Simulation summary

Task: estimate the PBEsol result for VRh (space group Cmmm, orthorhombic) (uniaxially strained by +1.6% along [001], zero transverse strain) (remark: without LO-TO splitting).
Answer: ω_max(Γ) 305 cm^-1

Q: What does HSE06 give for MgFeF6 (space group R-3, rhombohedral) (+0.8% equibiaxial strain in (0001))?
A: The net magnetic moment μ is 0.5 μ_B/atom.